Computed values

## ordered Mg0.25Zn0.75O (space group R-3m), at 2 GPa
rigid-ion Morse (force field) results
volume: 9.1 Å³ per atom